* Ra6ThO8 (Fm-3m): r2SCAN + SOC spin-orbit splitting energy Δ_0 of the valence band 0.015 eV, valence-band spin splitting 0.00 meV, valence-band spin-splitting constant 0.00 eV Å, spin-orbit-induced spin splitting in the conduction band 0.00 meV, conduction-band spin-splitting coefficient α 0.00 eV Å
* Rb2Na2CdP2 (R-3m): r2SCAN+rVV10 energy offset between the first and second valence bands 0.00 eV
* Sr3In9Ge2 (Immm): DFT-r2SCAN In–Ge nearest-neighbor distance 2.81 Å, distance between nearest indium atoms 2.87 Å, Sr–Ge nearest-neighbor distance 3.34 Å, Sr–In nearest-neighbor distance 3.57 Å
* SrPb2O2Te (P21/m): r2SCAN+rVV10 Pb–O nearest-neighbor distance 2.19 Å, Sr–O nearest-neighbor distance 2.48 Å, Pb–Te nearest-neighbor distance 3.06 Å
* Sc2Ni3Ru (R-3m): DFT-r2SCAN R(450 nm) 61 %, R(550 nm) 62 %, R(633 nm) 66 %, R(650 nm) 66 %
* Mg2Ag4Sn (Immm): DFT-r2SCAN product of resistivity and electron mean free path along the least favourable axis 15.4 ×10⁻¹⁶ Ω m²
* C12H14Br2CuN2 (P21/c): r2SCAN+rVV10 mean Bader effective charge Q_B of N -1.33 e, mean Bader effective charge Q_B of H 0.07 e, mean Bader effective charge Q_B of Cu 0.96 e, mean Bader effective charge Q_B of C 0.16 e, mean Bader effective charge Q_B of Br -0.59 e
* AgAuZn (Imm2): DFT-r2SCAN abs. cross section per particle volume (small sphere in water, 400–700 nm) 25 μm²/μm³, abs. cross section per particle volume (small sphere in water, 700–1350 nm) 1.3 μm²/μm³
* NbVRh (Imma): DFT-r2SCAN Nb 4d PDOS at E_F (states/eV/Nb atom) 1.25, V 3d PDOS at E_F (states/eV/V atom) 0.93, Rh 4d PDOS at E_F (states/eV/Rh atom) 0.48
* Y2Pt4ZnGe3 (P-4m2): DFT-r2SCAN ε_2 at 3 eV excluding the intraband (Drude) term 8.7, ε_2 at 5 eV excluding the intraband (Drude) term 7.8
* VTc2Se4 (P1): DFT-r2SCAN volume 21.1 Å³/atom
* PbMnNpO5 (P-1): r2SCAN+U volume 15.7 Å³/atom